DFT results

the reaction SiH2I2* → SiH2I* + I* on Si-terminated TaSi2(10-12) precovered with 9.2 Cl per nm², 1.53 nm² cell by rev-vdW-DF2 (remark: the layer has a lower arrangement that the search missed; the barrier may be too high, as the path starts above the reactants' lowest state; the surface itself rearranges; counts from the reactant's rearranged layer; the top may be too high, as its layer is in a higher form than the reactant's; may include a further rebuilding of the surface; the layer is metastable; DFT didn't follow the whole path) → Si–I distance in the transition state, breaking bond 2.51 Å, absolute value of the transition-state imaginary frequency, frozen slab 66 cm-1, net atomic Bader charges summed over the adsorbate in the transition state 0.01 e, ZPE correction to the forward barrier -0.07 eV
loss of one I atom from adsorbed SiClI3 to the surface, forming SiClI2* and I*, on Si-terminated Mo5Si3(110) by rev-vdW-DF2 → Si–I distance in the transition state, breaking bond 4.90 Å, absolute value of the transition-state imaginary frequency, frozen slab 37 cm-1, net atomic Bader charges summed over the adsorbate in the transition state -0.69 e, ZPE correction to the forward barrier -0.01 eV